First-principles data

Calculations on As3La2Ni4Sb (space group P-4m2) with r²SCAN yield a bulk modulus of 118 GPa.